Ti5ReMo2 [Pmm2]
functional: HSEsol
calculated band gap: 0.00 eV

CaYCu2Ge2 [P-3m1], (11-20) surface, 8.4 Å film
functional: PET-OMAD-S (machine-learned potential)
E_surf: 1.28 J/m2